First-principles data

formula & space group & case & functional & remark & result \\
\hline
SrCaAuSb & F-43m & +1.5% uniaxial strain along [100], other dimensions held & LDA & - & theoretical E$_g$^dir 0.441 eV \\
B$_2$CdGeO$_6$ & R-3, rhombohedral & - & SCAN+rVV10 & - & V/N 10 Å3/atom \\
AgPt & P4/nmm, tetragonal & in the unit cell of RuPt & SOGGA & doubtful & ω$_p$ ∥ c 4.795 eV \\
HgO & P3221 & +0.8% uniaxial strain along [0001] & r²SCAN+D3(BJ) & - & strain energy 0.165 meV atom⁻¹; applied uniaxial stress (σ > 0 for tension) 0.418 GPa \\
NbPd$_3$ & Fmmm, orthorhombic & - & rev-vdW-DF2 & - & electronic density of states near the Fermi level (within about 0.4 eV) 0.526 states/eV per atom \\
MgSe$_2$Zn & Cm, monoclinic & - & PET-OMat-S (machine-learned potential) & - & V/N 25 Å3/atom \\
AgCu$_2$Sn & Amm2, orthorhombic & - & LDA & doubtful: it includes the strain energy of another functional's geometry & enthalpy of formation 0.1 eV atom⁻¹ \\
INa$_2$O$_6$Sc & R-3, rhombohedral & - & SOGGA & - & directional harmonic mean hole mass ⟨1/m$_h$*⟩⁻¹ 3.228 m₀; Voigt–Reuss–Hill shear modulus 65.66 GPa; Hill-averaged Young's modulus 168.0 GPa; C$_{11}$ 237.4 GPa; C$_{12}$ 79.38 GPa \\
Te$_2$V & P-3m1, trigonal & - & r²SCAN+rVV10 & - & enthalpy of formation -0.4 eV atom⁻¹ \\
PtSnS & Pca21 & - & PBEsol & - & V/N 19 Å3/atom \\
CoCuTi$_2$ & Imm2, orthorhombic & - & r²SCAN & - & V/N 14 Å3/atom \\
NaO$_2$Y & P6$_3$/mmc, hexagonal & [11-20] axis strained uniaxially by +2% & PBEsol & - & theoretical E$_g$^dir 3.939 eV \\
NbRhSn & F-43m & +0.75% uniaxial strain along [111] & HSE06 & - & theoretical energy gap 1.3 eV \\
Sn2GeSi & P3m1 & - & PET-OMat-S (machine-learned potential) & - & V/N 29 Å3/atom \\
BiBr$_3$Cl$_3$CsHg & P1, triclinic & - & PBEsol & doubtful: it relaxed to a cell whose proportions differ from the given one's by over 8% & Voigt–Reuss–Hill shear modulus 3.34 GPa; Hill-averaged Young's modulus 8.93 GPa; Poisson's ratio ν$_H$ in the Hill approximation 0.337; longitudinal wave speed c$_L$ in a polycrystal 1.781 km s⁻¹; S-wave velocity of the polycrystalline material 0.883 km s⁻¹ \\
AgAuF$_8$Na$_2$ & Fmmm, orthorhombic & - & r²SCAN & - & mean nearest-neighbour (NN) distance of gold for a coordination number of 4 1.937 Å \\